Calculated properties

compound, symmetry, system, method, calculated energy gap [eV], experimental value
Tl2SnTe (thallium tin telluride), "I-42d, #122", on the lattice of In2SnTe, GAM, 0.0, -
ZrTi2NbN4 (zirconium titanium niobium nitride), "P4/mmm, #123", -, HSE06, 0.0, -
Cu2CdSiSe4, Pmn21, +6.75% shear strain between [100] and [001], BLYP, 0.4, -
La3NbO7 (lanthanum niobium oxide), "Cmcm, #63", -, HSE06, 4.5, La3NbO7 (phase not stated): band gap 3.9 eV (powder)